First-principles data

Formula; Space group; Functional; Result
CrW8; I4/mmm; DFT-r2SCAN; "mean Bader basin volume (W) 16.0 Å³; mean Bader basin volume (Cr) 11.2 Å³"
colusite Cu13Ge3MoS16; -; DFT-r2SCAN; "elastic constant (C11) 115 GPa; elastic constant (C12) 68.7 GPa; elastic constant (C44) 47.5 GPa"